DFT results

- α-cristobalite SiO₂(101) slab bearing 4.9 single silanols (≡Si-OH) per square nanometer of surface, band of the O-H stretch of weakly hydrogen-bonded OH bonded to Si (the higher in wavenumber of 2 such; 2 modes per cell) at the reacting site before the step O-SiMe3* + AlMe3 → O-AlMe2* + SiMe4 (earlier: SiMe3(NMe2) binds at O-H and loses NMe2 as HNMe2), 1.6 nm² cell: DFT (PBEsol) (remark: such values missed their lab check in r2SCAN+rVV10) intensity-weighted mean harmonic frequency 3574 cm⁻¹